(Mg, Ta) co-doped BaTiO3 perovskite (1 Mg and 2 Ta on Ti sites per 8 f.u.), lowest-energy arrangement identified, zero stress, space group Cm (No. 8)
functional: DD-PBE0 on r2SCAN+rVV10 geometries
remark: not checked against measurements
calculated band gap: 3.83 eV

amorphous silicon oxyfluoride (SiOF) whose F atomic fraction is 7% (represented by Si36F8O68), reaction Si-F + HF → Si-F + HF of one molecule with one Si-F bond, one 1.58 Å bond taken as typical, bond lengths at the attacked Si: 1.58 Å to F and 1.60, 1.60, 1.61 Å to O, outgoing F attached to 1 Si
functional: r2SCAN+rVV10
remark: the glass is a bond-switching model
zero-point correction to the energy of the molecule beside the bond before it reacts (relative to the free gas and the empty glass): 0.07 eV
zero-point correction to the transition-state energy (relative to the free gas and the empty glass): 0.00 eV